DFT-PBEsol run on orthorhombic tridymite (O2Si) (C222_1, orthorhombic), +1% uniaxial strain along [100] finished: m_e* = 0.56 m_0; vs observed: O2Si (amorphous): electron mass = 0.5 m_e (film, tunnelling effective mass, thermally grown thin oxide, Fowler-Nordheim tunnelling)
GLLB-SC run on Cl6SiSr (Fm-3m, cubic), on the lattice of BaSiCl6 finished: m_e* = 0.61 m_0
GFN1-xTB (tight binding) run on AlB4N5 (I-4, tetragonal) finished: m_e* = 1.96 m_0
HLE17 run on Cs2MgP2Zn (P-4m2, tetragonal) finished: m_e* = 0.28 m_0
SCAN run on Ag2GeS4Sr (Pmn2_1, orthorhombic), +3% biaxial strain in the (100) plane finished: m_e* = 0.23 m_0
HISS+SOC run on C7H8O2Te (P-1, triclinic), at 1 GPa finished: m_e* = 1.81 m_0
DFT-r2SCAN run on F4O2Rb2Te (I4/m, tetragonal) finished: m_e* = 0.90 m_0
rev-vdW-DF2 run on monoclinic benzene (C6H6) (P21/c) finished: m_e* = 1.48 m_0